| formula | space group | system | theory | remark | result |
|---|---|---|---|---|---|
| non-crystalline In-Ga oxide of metal composition In:Ga = 1:1 | - | Ga atom (bonded to 4 O; 3.63 Å from the defect) at an O vacancy holding one H (charge +1; as H on metal; the missing O was bonded to 3 In and 1 Ga; nearest metals Ga at 1.9 Å, In at 2.3 Å, In at 2.6 Å, In at 2.7 Å and Ga at 3.6 Å) | r2SCAN meta-GGA | such values missed their lab check; a learned potential made the glass | ⁷¹Ga C_Q 12.0 MHz; asymmetry parameter η of the electric field gradient tensor 0.78 |
| rutile SnO₂ | - | Rh_Sn, charge +1, spin 1, about D2h symmetry, nucleus: Sn with 6 O at 2.05 to 2.14 Å, 3.72 Å from the atom with the most spin, mean of 4 alike | HSE06 hybrid DFT | - | integrated spin magnetization in the atom's Voronoi volume 0.000 electrons; s contribution to the site's PAW-sphere spin magnetisation -0.001 electrons; p-orbital spin population in the atom's PAW sphere -0.001 electrons; atomic d spin population ρd (PAW sphere) 0.001 electrons |
| thermal ALD TiSi₂ on an Si-terminated C49-TiSi₂ (021) substrate (a < c < b axis convention), with a TiF₄ dose followed in turn by SiH₄ and H₂ doses | - | doses: 10 Pa for 2 s then 100 Pa for 10 s then 100 Pa for 10 s, with 5 s purges | a mean-field microkinetic model on optB88-vdW//rev-vdW-DF2 (worse than guessing on published processes) | this model missed its lab check; some by-products' volatility is assumed; self-limited growth; the amount may depend on the film's assumed reach | net number of Si atoms deposited per unit area per cycle at 300 °C 15 atoms/nm²; net number of Ti atoms deposited per unit area per cycle at 300 °C 7.5 atoms/nm²; net number of Si atoms deposited per unit area per cycle at 400 °C 13 atoms/nm²; net number of Ti atoms deposited per unit area per cycle at 400 °C 6.5 atoms/nm² |
| non-crystalline Ga₂O₃ | - | O atom (bonded to 3 Ga; 2.53 Å from the defect) at an O vacancy holding two H (charge +2; as one H on metal and a hydroxyl; the missing O was bonded to 3 Ga; nearest metals Ga at 1.8 Å, Ga at 1.8 Å, Ga at 2.3 Å, Ga at 2.9 Å and Ga at 3.3 Å) | LAK on r2SCAN geometries | such values missed their lab check; a learned potential made the glass | ¹⁷O quadrupolar coupling constant C_Q 4.64 MHz |
| TiN(111) with 1 ML O in the next-layer N positions and H on one third of the O | - | those unreacted O-H bonds that were held in place (3 per cell) around the step O-H* + SiMe3(NMe2) → O-SiMe3* + HNMe2, lateral cell size 0.9 nm² | finite-field PBEsol | not checked against measurements; an idealized termination; each bond is taken as a local mode | pre-reaction IR intensity summed over their stretching modes, with the field perpendicular to the surface 126 km/mol |
| ruthenium at a Σ7 (321)[1̄11] symmetrical tilt grain boundary in face-centered cubic copper | - | Cu-site substitution, solute areal density 4.18 nm⁻² | r2SCAN + Landauer transport | this method missed its lab check on pure metals' clean boundaries; what a magnetic solute adds depends strongly on the functional; the functionals differ on the solute's moment; may not be converged | RA_doped − RA_clean 0.586 fΩ m²; RA 0.742 fΩ m²; mean electron reflectivity 45.9 %; Landauer–Büttiker conductance per unit area 0.6185 ×10¹⁵ S/m² |
| gas-phase dissociation NbCl4(OtBu) → NbCl3(OtBu) + Cl | - | - | r2SCAN-D4//ωB97X-D3(BJ) | not checked against measurements | D_0 3.43 eV |
| interstitial O near the Al₂O₃/GaN(0001) interface | - | 3.8 Å into the amorphous Al2O3 from interface 1, the Ga face, (0001), of GaN against Al2O3, bonded to 2 Al + 1 O at charge 0, bonded to 3 Al at charge -2, Fermi level at the VBM of GaN, against O2 molecules | r2SCAN meta-GGA | one site in one model; not checked against measurements | E_form(q = 0) 0.50 eV; E_form(q = -1) 1.07 eV; E_form(q = -2) 1.53 eV |
| gas-phase addition of HI to MoO₂(acac)2 giving MoO(acac)2(OH)I | - | acac: acetylacetonate | PBE0-D3(BJ)//ωB97X-D3(BJ) | not checked against measurements | ΔH of reaction at 298 K 18.1 kJ mol⁻¹ |
| uncovered (0001) face of ruthenium | - | band of the rock of CH2 bonded to C and two Ru (mixed with the twist of CH2 bonded to C and two Ru; wag of CH2 bonded to C and two Ru; the 2nd highest in wavenumber of 3 such; one mode per cell) at the reacting site after the step Et* → CH2=CH2* + H* (earlier: Et is adsorbed alone), lateral cell size 1.0 nm² | DFT (PBEsol) | such values missed their lab check in r2SCAN+rVV10; the product may have lower forms | harmonic vibrational wavenumber ν̃ 758 cm^-1 |
| wurtzite GaN | P63mc | Sn on Ga's site next to interstitial H, charge +1, spin 1/2, about Cs symmetry, nucleus: Ga with 4 N at 1.93 to 1.96 Å, 3.23 Å from the atom with the most spin, mean of 2 alike | HSE06 hybrid DFT | this charge is never the stable one; the isotropic part lacks core polarization | Fermi contact term for ⁶⁹Ga -12.1 MHz; axial hyperfine coupling constant b of ⁶⁹Ga (with A∥ = a + 2b) -0.45 MHz |
| Ca/Hf co-substituted wurtzite GaN with cation-site fractions of 8.33% Ca and 8.33% Hf | - | biaxially strained (0%) (0001) film, single Ga₄₀Ca₄Hf₄N₄₈ SQS, coherent polarization reversal through the layered hexagonal phase | r2SCAN+rVV10 | this method missed its lab check; real films switch at far lower fields | intrinsic Ec from the steepest slope of the path (forward) 35.3 MV/cm; Ec (intrinsic, max. path slope, backward) 34.2 MV/cm |
| SiH₄ on the Si-terminated tetragonal WSi₂(112) surface at an initial O coverage of 14.5 atoms/nm² | - | simulation cell of 1.24 nm² in the surface plane | r2SCAN+rVV10//rev-vdW-DF2 | the same calculation in rev-vdW-DF2 missed its lab check on clean surfaces; the surface itself rearranges; the layer has a lower arrangement that the search missed; may include a further rebuilding of the surface | surface binding energy of the adsorbate, Eb (negative if bound) -0.38 eV |
| TiSi | Pnma | interstitial Mo | r2SCAN meta-GGA | not checked against measurements; it pushes an atom of Si off its site | Mo defect formation energy (reference: elemental bulk Mo) 5.47 eV |
| TaP | I41md | free-standing 1.14 nm thick (001) film, 8 atomic layers, unlike faces with the top one Ta-terminated, with 9 N atoms/nm² adsorbed in an ordered layer on the top face, 300 K, current along the less conductive in-plane <100> axis | r2SCAN meta-GGA | not checked against measurements | width-normalised Sharvin conductance GSh/W 4.91 G₀/nm; specific ballistic conductance Gb/A 0.334 ×10¹⁵ S/m²; ballistic conductance per area normalized to the bulk value 6.53; (σ/τ)/(σ/τ)_bulk at equal constant τ 4.55 |
| α-quartz SiO₂ | - | S_O-Sn_Si associate, charge +3, spin 1/2, about C1 symmetry, nucleus: O with 1 S at 1.55 Å and 1 Si at 1.74 Å, 1.55 Å from the atom with the most spin | HSE06 hybrid DFT | - | ¹⁷O HFC principal value Aii (lowest in magnitude) 5.65 MHz; ¹⁷O principal hyperfine coupling constant (middle by magnitude) 7.84 MHz; ¹⁷O HFC principal value Aii (greatest in magnitude) -73.7 MHz; core-polarization contribution to the ¹⁷O isotropic hyperfine coupling constant 22.1 MHz |